Computed values

1. amorphous HfF4, top Hf atom (originally bonded to 6 F) carrying 1 PMe3, 1.39 nm² cell: r²SCAN+rVV10 (remark: one site of one small amorphous model) Bader partial charge on the hafnium atom 2.79 e, total ligand charge from Bader analysis 0.24 e, Hf atom outward displacement 0.01 Å, minimum bond length of the Hf atom to the surface 2.11 Å, remaining back-bond count of the Hf atom to the surface 4
2. chlorinated m-HfO2(-111) with 9.2 Cl/nm², top Hf atom (originally bonded to 4 O and 3 Cl) carrying 4 H (the surface has 4 Cl fewer), 1.31 nm² cell: r²SCAN+rVV10 (remark: includes the strain of a crowded layer) Bader partial charge on the hafnium atom 2.46 e, total ligand charge from Bader analysis -2.40 e, Hf atom outward displacement -0.13 Å, minimum bond length of the Hf atom to the surface 1.97 Å, remaining back-bond count of the Hf atom to the surface 3
3. fluorinated monoclinic HfO2(-111), with 18.3 F per nm², top Hf atom (originally bonded to already come out onto the surface, 6.3 Å from its site, and has 6 F) carrying 4 Br (the surface has 4 F fewer), in a rebuilt form of the surface, 1.31 nm² cell: r²SCAN+rVV10 (remark: a state may be metastable; the surface has many rebuilt forms, and lower ones may exist; the surface is metastable, as it has a lower form) Bader partial charge on the hafnium atom 2.42 e, total ligand charge from Bader analysis -2.28 e, Hf atom outward displacement 0.16 Å, minimum bond length of the Hf atom to the surface 2.18 Å, remaining back-bond count of the Hf atom to the surface 2
4. HfF4(100) with one added HfF4 unit, added Hf atom (originally bonded to 6 F) carrying 1 acac (the surface has 1 F fewer), 1.52 nm² cell: r²SCAN+rVV10 Bader partial charge on the hafnium atom 2.85 e, total ligand charge from Bader analysis -0.53 e, Hf atom outward displacement 0.39 Å, minimum bond length of the Hf atom to the surface 2.01 Å, remaining back-bond count of the Hf atom to the surface 3